DFT results

Within NEVPT2, stannite GaZn2CuSe4 is found to have a ligand-field excitation energy to the ⁴T_1(F) state of cobalt(II) of 0.834 eV and a Co²⁺ ⁴T_1(P) band position of 2.35 eV.
Within NEVPT2, ordered chalcopyrite zinc tin diphosphide is found to have a ligand-field excitation energy to the ⁴T_1(F) state of cobalt(II) of 1.114 eV and a Co²⁺ ⁴T_1(P) band position of 2.47 eV.
Within NEVPT2, the cadmium beryllium telluride Cd4BeTe5 in I-4 is found to have a ligand-field excitation energy to the ⁴T_1(F) state of cobalt(II) of 0.619 eV and a Co²⁺ ⁴T_1(P) band position of 2.22 eV.